DFT results

Al solute at the hcp Ru Σ7 (0001) twist grain boundary, one solute atom per 1.33 nm²; GGA-PBEsol (remark: only its sign in r2SCAN was checked against measurements); Δ(2γ_int) per solute atom in the Rice-Wang model, solute at its most stable site on either fracture surface (negative = embrittling): -0.60 eV
Mg impurity at the Σ9 (221)[1-10] symmetric tilt grain boundary in face-centered cubic Cu, one solute atom per 0.77 nm²; r²SCAN (remark: only its sign was checked against measurements); Δ(2γ_int) per solute atom in the Rice-Wang model, solute at its most stable site on either fracture surface (negative = embrittling): -0.43 eV; Δ(2γ_int), solute at its most stable site on either fracture surface: -0.09 J/m²
Th at the coincidence interface of Ir(111) with N-terminated wurtzite AlN(000-1), one solute atom per 0.77 nm², matched at 4:3 surface cells, rotated by 30°, AlN strained by 1% and 1%; RPBE (remark: the same calculation in r2SCAN missed its lab check; an idealized interface, with no sites tried inside the AlN); ΔW_sep per solute atom (Rice-Wang), solute on the Ir fracture surface, negative for embrittlement: -2.06 eV
Mg at the coincidence-site-lattice interface Ru(0001)/β-Si3N4(0001), one solute atom per 1.58 nm², matched at 25:3 surface cells, rotated by 30°, Si3N4 strained by 2.6% and 2.6%; RPBE (remark: the same calculation in r2SCAN missed its lab check; an idealized interface, with no sites tried inside the Si3N4); ΔW_sep per solute atom (Rice-Wang), solute on the Ru fracture surface, negative for embrittlement: -0.03 eV